DFT results

According to r2SCAN+rVV10, Na4ZnP2 [R-3m, no. 166] has a formation energy of -0.49 eV/atom.

At the r²SCAN level, RuAsTe [P2_1/c, no. 14] shows a formation energy of -0.47 eV/atom.

According to optB86b-vdW, strontium hydroxide (Sr(OH)2) [P-3m1, no. 164] has a formation energy of -1.92 eV/atom. Measurements on Sr(OH)2 (Pnma) find a formation enthalpy of -959 kJ/mol (298 K).

At the GGA-PBEsol level, Li2CaMg2Tl5 [P4/mmm] shows a formation energy of -0.24 eV/atom.

At the r2SCAN+rVV10 level, Na2SiP2 [Ibam, no. 72] shows a formation energy of -0.51 eV/atom.

At the r²SCAN level, LuPdAgSn [F-43m, no. 216] shows a formation energy of -0.60 eV/atom.

According to r²SCAN, chalcopyrite silver gallium diselenide has a formation energy of -0.54 eV/atom. In the lab, it shows a formation enthalpy of -239.4 kJ/mol (298 K, EMF).

At the r²SCAN level, LiPSe2 [Pc, no. 7] shows a formation energy of -0.58 eV/atom.

At the r2SCAN+rVV10 level, MgZn(OH)4 [P-3m1, no. 164] shows a formation energy of -1.60 eV/atom.

At the r²SCAN level, RuBeSi [I4mm, no. 107] shows a formation energy of -0.59 eV/atom.

At the r²SCAN level, MgNiAsH [P-6m2, no. 187] shows a formation energy of -0.29 eV/atom.

According to r²SCAN, AuNbS2 [P63/mmc] has a formation energy of -0.95 eV/atom.